First-principles data

Mo2Nb4Ta3 (P-3m1), cell parameters taken from Nb4W3Mo2; PBEsol; mean density of states in a window of roughly ±0.2 eV centred on EF: 0.978 states/eV per atom
Ba2Br6RbTl (R3); r2SCAN-L; ΔHf: -2.10 eV/atom